Calculated properties

According to a calculation of effective masses (r2SCAN on HSE06's structure, without spin-orbit coupling), Sr3P2O2S6 (#147) has a distance from the electrons' edge to the other spin's of 0.00 eV, an electrons' distance to the next band at their edge of 1.05 eV, a holes' least distance to the next band, among the states near their edge of 0.06 eV, a hole mass in the lightest direction of 1.53 mₑ, a hole mass in the heaviest direction of 4.88 mₑ and a distance from the holes' edge to the other spin's of 0.00 eV.
According to a calculation of effective masses (r2SCAN on HSE06's structure, without spin-orbit coupling), AlGaBaO4 (#5) has a distance from the electrons' edge to the other spin's of 0.00 eV, an electrons' distance to the next band at their edge of 2.26 eV, a holes' least distance to the next band, among the states near their edge of 0.10 eV, a hole mass in the lightest direction of 2.23 mₑ, a hole mass in the heaviest direction of 13.28 mₑ and a distance from the holes' edge to the other spin's of 0.00 eV.
According to a calculation of effective masses (r2SCAN on HSE06+D3's structure, without spin-orbit coupling), silicon ditelluride (#122) has a distance from the electrons' edge to the other spin's of 0.00 eV, an electrons' distance to the next band at their edge of 0.05 eV, a holes' least distance to the next band, among the states near their edge of 0.33 eV, a hole mass in the lightest direction of 0.36 mₑ, a hole mass in the heaviest direction of 0.59 mₑ and a distance from the holes' edge to the other spin's of 0.00 eV.
According to a calculation of effective masses (r2SCAN on HSE06's structure, without spin-orbit coupling), gallium(II) chloride (#52) has a distance from the electrons' edge to the other spin's of 0.00 eV, an electrons' distance to the next band at their edge of 0.15 eV, a holes' least distance to the next band, among the states near their edge of 0.00 eV, a hole mass in the lightest direction of 9.42 mₑ, a hole mass in the heaviest direction of 16.98 mₑ and a distance from the holes' edge to the other spin's of 0.00 eV.
At the a calculation of effective masses (r2SCAN on HSE06+D3's structure, without spin-orbit coupling) level, aluminum monosulfide (#166) shows a distance from the electrons' edge to the other spin's of 0.00 eV, an electrons' distance to the next band at their edge of 1.53 eV, a holes' least distance to the next band, among the states near their edge of 1.79 eV, a hole mass in the lightest direction of 0.24 mₑ, a hole mass in the heaviest direction of 4.70 mₑ and a distance from the holes' edge to the other spin's of 0.00 eV.
According to a calculation of effective masses (r2SCAN on HSE06's structure, without spin-orbit coupling), Be2MgSe3 (#9) has a distance from the electrons' edge to the other spin's of 0.00 eV, an electrons' distance to the next band at their edge of 1.57 eV, a holes' least distance to the next band, among the states near their edge of 0.01 eV, a hole mass in the lightest direction of 0.40 mₑ, a hole mass in the heaviest direction of 1.58 mₑ and a distance from the holes' edge to the other spin's of 0.00 eV.